Computed values

crystal; space group; case; method; remark; result
gaseous SnMe2F; -; name: fluorodimethyltin; ωB97M-V//ωB97X-D3(BJ); -; "ΔE for cation relaxation from the neutral equilibrium structure -1.03 eV; energy of the optimised anion relative to the vertically formed anion -0.58 eV"
amorphous SiO2 surface with an OH density of 4.1 nm⁻²; -; "etch step (*O)Si(OH)3 + H2O(g) → *OH + Si(OH)4(g) (H2O breaking the last Si-O back bond, with a neighbouring group of the surface as the proton's relay; once the site has reacted with 1 H2O), at a site where one Si atom starts bonded to O at 1.61, O at 1.62, O at 1.63, O at 1.64 Å, 1.45 nm² cell"; r²SCAN+rVV10; "this method missed its lab check on barriers; one patch of a glass that a learned potential made; one site of one small amorphous model; the surface is metastable, as it has a lower form"; "ΔE‡ relative to the adsorbed state 1.24 eV; TS energy relative to separated reactants 0.60 eV; activation energy of the reverse reaction, measured from the adsorbed products 1.08 eV; overall energy barrier, desorption included (largest energy rise from any state to any later state) 1.49 eV"
2H-WS2 (P63/mmc) doped on the S site to Cl/(Cl + S) = 6.25% (2.3×10²¹ cm⁻³); -; bulk layered crystal, periodic array of neutral dopants, at the undoped r2SCAN+rVV10 lattice, no spin-orbit coupling; HSE06 on r²SCAN+rVV10 geometries; this method missed its lab check; "c-axis optical effective mass of the undoped host at the same electron density in the rigid-band approximation 0.772 m_0; optical effective mass perpendicular to the c axis (undoped host, rigid bands, same electron concentration) 0.534 m_0"
orthorhombic PtSn4; Ccce, orthorhombic; r2SCAN structure, axes c < a < b; r²SCAN + spin-orbit coupling; -; "G/A (ballistic) across (001) 0.265 ×10¹⁵ S/m²; G/A (ballistic) across (100) 0.246 ×10¹⁵ S/m²; G/A (ballistic) across (010) 0.254 ×10¹⁵ S/m²; G/A (ballistic) across (110) 0.253 ×10¹⁵ S/m²; G/A (ballistic) across (101) 0.260 ×10¹⁵ S/m²; G/A (ballistic) across (011) 0.277 ×10¹⁵ S/m²"
dissociation of adsorbed BHN(CH3)2 into adsorbed BN(CH3)2 and H on Mo(110); -; -; rev-vdW-DF2; this method missed its lab check; intrinsic activation energy of the surface step, from the adsorbed reactant 0.33 eV
β-Si3N4(0001) surface with 6.0 NH2 and 6.0 NH groups per nm²; -; "Cl atom (bonded to Ta; accepting an H bond from N; one of 4 alike) of intact adsorbed TaCl5, coverage 0.67 per nm²"; HSE06 ΔSCF on r²SCAN+rVV10 geometries; "its lab check passed, but had no case like this; a bond of the surface opens"; Cl 2p3/2 BE (vs. E_vac of the adsorbate-free surface, one-point calibration to experiment) 202.01 eV
adsorbed atomic N on (0001)-oriented ruthenium precovered with 1.9 × 10¹⁴ EtCp ligands/cm²; -; 1.59 nm² cell; RPBE//rev-vdW-DF2; the same calculation in rev-vdW-DF2 missed its lab check on clean surfaces; ΔEf [NH3(g)/H2(g) reference] -0.03 eV
F-decorated Si dangling-bond defect (two Si-Si back bonds, one Si-O back bond) close to the Si(001)-HfO2 interface; -; 0.6 Å into the Si from interface 2, the lower (001) face of Si against HfO2; r²SCAN; "one site in one model; the site was built around H, so may be tight; a lower structure may be missing; not checked against measurements"; "energy change on passivation, with atoms exchanged with F2 molecules and the Fermi level at the centre of the silicon band gap (negative if energy is released) -5.47 eV; HF passivation energy E_pass with 1/2 H2 evolved (EF = Ev + Eg/2 of Si, exothermic if negative) -2.65 eV"
4-atom Ag cluster on TiN(111) capped by 1 ML F occupying the N sites of the following layer; -; lowest heaped or upright form; r²SCAN+rVV10; an idealized termination; "shortest Ag-Ag distance in the cluster 2.59 Å; minimum distance to surface F atoms 2.57 Å; net Bader charge of the cluster 0.22 e; sum of the Hirshfeld spin moments of the cluster atoms 0.0 μB; adhesion energy relative to the free cluster frozen in its supported geometry (positive = bound) 0.71 eV"
gas-phase reaction MnF2 → MnF + F; -; -; PBE0-D3(BJ); -; "bond strength as the dissociation enthalpy at T = 298 K 526.1 kJ/mol; reaction entropy at a temperature of 298 K and a pressure of 1 bar 130 J/(mol K)"
(100) crystal plane of beta-phase ZrF4, as a surface; -; reaction Zr* + 4 F* + CH3CN(g) → Zr vacancy + ZrF4(CH3CN)(g) at a top Zr atom (originally bonded to 6 F), 1.54 nm² cell; RPBE//r²SCAN+rVV10; not checked against measurements; ΔE_rxn per atom removed (overall reaction) 0.18 eV
diamond cubic silicon; Fd-3m, cubic; substitutional Ti, charge -1, spin 1/2, about D2d symmetry, nucleus: Si with 4 Si at 2.34 to 2.36 Å, 3.87 Å from the atom with the most spin, mean of 4 alike; r²SCAN on HSE06 geometries; sensitive to the k-mesh; atomic spin population (Voronoi partitioning) 0.001 electrons
HF on an a-Al2O3 surface with an OH density of 7.2 nm⁻²; -; coverage 0.90 per nm², intact; r²SCAN+rVV10; "one small patch, and a learned potential made the glass; the surface is metastable, as it has a lower form; at best metastable, as a reacted form is lower in r2SCAN+rVV10"; "Bader charge on the adsorbate (net, positive for electron loss) -0.08 e; vacuum level shift upon adsorption 0.38 eV"
amorphous ternary oxide containing gallium and zinc in a mole ratio of 5 to 1; -; "O atom (bonded to 3 Ga; to 4 Ga without the defect; 3.02 Å from the defect) at an O vacancy (charge +2; the missing O was bonded to 3 Ga; nearest metals Ga at 2.3 Å, Ga at 2.3 Å, Ga at 2.6 Å, Ga at 2.8 Å and Ga at 3.5 Å)"; r²SCAN; "not checked against measurements; a learned potential made the glass; without the cell's charged background, about 0.2 eV higher per unit of positive charge; with the core hole its sign may differ"; "initial-state ΔBE(O 1s) vs. the O mean in the defect-free film -0.08 eV; ΔEB(O 1s, initial state) with respect to the same site in the defect-free cell 0.04 eV"
Ga2O3 in the amorphous state; -; "O atom (bonded to 3 Ga; 2.84 Å from the defect) at interstitial H (charge +1; as a hydroxyl; nearest metals Ga at 2.4 Å, Ga at 2.5 Å, Ga at 3.0 Å, Ga at 3.3 Å and Ga at 3.4 Å)"; LAK on r²SCAN geometries; "such values missed their lab check; a learned potential made the glass"; ¹⁷O quadrupole coupling constant (C_Q) 5.67 MHz
amorphous mixed oxide of indium, gallium and zinc in the atomic proportions 4:1:1; -; O atom (bonded to 3 In and 1 Ga at 1.85 to 2.34 Å), defect-free, quenched sample 1; LAK on r²SCAN geometries; "such values missed their lab check; a learned potential made the glass"; ¹⁷O quadrupole coupling constant (C_Q) -2.40 MHz
cubic boron nitride (BN); F-43m, cubic; Y substituting for B at the (111) coherent twin boundary, a rotation twin, charge 0; r²SCAN; -; "Bader charge of Y at the site nearest the fault plane 1.90 e; nearest-neighbour distance of Y at the site closest to the fault plane 1.965 Å; QTAIM charge of Y at a site remote from the fault 1.89 e; shortest bond length of Y in the bulk-like region away from the fault 1.97 Å; relaxation volume at a bulk-like site far from the fault plane 18.3 Å³"
low-density a-InGaZnO4 model with ρ = 5.53 g·cm⁻³; -; "In atom (bonded to 5 O; 3.59 Å from the defect) at an O vacancy holding two H (charge 0; as two H on metals; the missing O was bonded to 2 In and 1 Zn; nearest metals In at 2.0 Å, Zn at 2.1 Å, In at 2.1 Å, Zn at 3.6 Å and Zn at 3.6 Å)"; LAK on r²SCAN geometries; "such values missed their lab check, which had only other elements; a learned potential made the glass; the sign means little, as η is near 1"; ¹¹⁵In NQCC (C_Q) -49 MHz
a free-standing (110) film of 6 cation layers cut from tetragonal (P42/nmc) ZrO2; -; indexed on a 3.6 × 3.6 × 5.2 Å cell, with 2 NH3 taken up on each face per 26 Å² cell; r²SCAN+rVV10; "not checked against measurements; it may have no barrier to the lower form; only metastable"; "⟨d_bond⟩ in cation layer 1 from the surface (both faces averaged) 2.161 Å; ⟨d_bond⟩ in cation layer 2 from the surface (both faces averaged) 2.139 Å; ⟨d_bond⟩ in cation layer 3 from the surface (both faces averaged) 2.156 Å"
Mo(NH)(PF3)3(ads) on β-Mo2N(001) (Mo/N-term.); -; -; rev-vdW-DF2; some starts fell apart, so it may be short-lived; "Bader charge on the adsorbate (net) -1.20 e; work-function difference between the surface with and without the adsorbate, one adsorbate per 1.62 nm² 0.60 eV; largest harmonic frequency of the adsorbed species 3393 cm⁻¹"
amorphous mixed oxide of indium, gallium and zinc in the atomic proportions 2:1:2; -; "O atom (bonded to 2 In and 2 Zn; 3.37 Å from the defect) at interstitial H (charge -1; as H on metal; nearest metals Zn at 1.6 Å, Ga at 1.8 Å, In at 3.0 Å, Zn at 3.5 Å and In at 3.5 Å)"; r²SCAN; "such values missed their lab check; a learned potential made the glass; usually not the lowest form at this charge; includes a lasting rearrangement of the glass"; "¹⁷O quadrupole coupling constant (C_Q) 2.01 MHz; ηQ 0.84"
Ti(C6H6)2/AlCl3/H2 thermal ALD of Al3Ti (dosed in that order) on Al-terminated Al3Ti(110); -; doses: 10 Pa for 2 s then 100 Pa for 10 s then 100 Pa for 10 s, with 5 s purges; a mean-field microkinetic model on optB88-vdW//rev-vdW-DF2 (worse than guessing on published processes); "this model missed its lab check; the model has no sink for the precursor's carbon, so any that stays limits growth; saturation is unsure, as dense layers rebuild the surface; etching, with solid TiC favoured; that may be false, as this functional puts deposition too far uphill; the amount may depend on the film's assumed reach"; "net growth per cycle (GPC) of Al at 300 °C -7.9 atoms/nm²; net growth per cycle (GPC) of Ti at 300 °C -2.6 atoms/nm²"
gaseous FeCl(CO)3⁺; -; quintet, cation of: tricarbonylchloroiron; ωB97X-D3(BJ); -; "lowest CO ligand spin population (Hirshfeld) 0.05; highest integrated spin density on one carbonyl ligand (Hirshfeld partitioning) 0.06"
near-interface O vacancy in Si4O5N2/Si(001); -; 3.4 Å into the amorphous Si4O5N2 from interface 2, at a site bonded to 2 Si; r²SCAN; "one site in one model; one charge is only metastable; the same calculation in HSE06 missed its lab check"; "(+2/+1) charge transition level above the Si VBM -0.32 eV; (+2/0) charge transition level above the Si VBM -0.88 eV; (+1/0) charge transition level above the Si VBM -1.45 eV"
amorphous mixed oxide of indium, gallium and zinc in the atomic proportions 2:1:1; -; O atom (bonded to 2 Ga and 2 Zn at 1.91 to 2.13 Å), defect-free, quenched sample 2; r²SCAN; "such values missed their lab check; a learned potential made the glass; the sign means little, as η is near 1"; "¹⁷O quadrupole coupling constant (C_Q) -2.50 MHz; ηQ 0.93"
free-standing (001) slab of tetragonal (P42/nmc) HfO2 with 4 cation layers; -; indexed on a 3.6 × 3.6 × 5.2 Å cell, with 2 H2O taken up on each face per 25 Å² cell; one-shot HSE06 on r²SCAN+rVV10 orbitals and geometries; "the same calculation in r2SCAN+rVV10 missed its lab check; the film left that phase as it relaxed, and what it became depends on the search"; binding energy per adsorbed H2O relative to the pristine film (negative for favorable binding) -1.193 eV
reaction WH2(Cp)* → WH2* + (Cp)* on W(110); -; -; r²SCAN+rVV10//rev-vdW-DF2; this method puts whole depositions too far uphill; ΔEr (each adsorbed species calculated separately) -0.04 eV
Al(C2H5)2(hfac) adsorbed on Al-terminated θ-CuAl2(001); -; hfac: hexafluoroacetylacetonate; optB88-vdW//rev-vdW-DF2; the same calculation in rev-vdW-DF2 missed its lab check on binding energies; "harmonic Gibbs free energy of adsorption at 10 Pa and 200 °C -1.25 eV; harmonic Gibbs free energy of adsorption at 10 Pa and 300 °C -0.91 eV; harmonic Gibbs free energy of adsorption at 10 Pa and 400 °C -0.58 eV"
interstitial C at the metastable form of the coincidence interface of tetragonal MoSi2(110) with O-terminated α-quartz SiO2(0001); -; one solute atom per 1.59 nm², matched at 9:7 surface cells, rotated by 19°, SiO2 strained by 4.4% and 4%; r²SCAN; "not checked against measurements; an idealized interface, with no sites tried inside the SiO2; the partner has distorted; the clean interface may be only metastable; may not be fully relaxed; the host has moments that may be an artifact; the conductor would break within itself first; the fracture surfaces are metastable; the bare oxygen-rich face may have a lower form"; surface segregation energy of an interstitial solute from bulk MoSi2 onto the MoSi2 fracture surface (< 0 when bound) -4.11 eV
tetragonal tantalum trialuminide (Al3Ta); I4/mmm, tetragonal; chemical (antisite) disorder, D022 structure, long-range order parameter 0.00, where 1 is ordered and 0 random; GGA-PBEsol; a cell changed shape, which a film might not allow; "RMS atomic displacement from lattice sites 0.11 Å; largest principal strain against the perfect crystal at equal volume (in any cell, uncertain by up to 2 points) 7.3 %"
gaseous ZnHF; -; name: fluorohydridozinc; B2GP-PLYP-D3(BJ)//ωB97X-D3(BJ); not checked against measurements; "vertical IP 12.61 eV; adiabatic ionization potential 12.11 eV; electron affinity (adiabatic) 0.01 eV; anion vertical electron detachment energy (VEDE) 1.01 eV"
RuCpEt(CO)2 adsorbed on bare Co(0001); -; coverage 0.68 per nm², intact; r²SCAN+rVV10; "this method missed its lab check; the program warned about an electronic state"; binding energy to the surface (negative if bound) -2.31 eV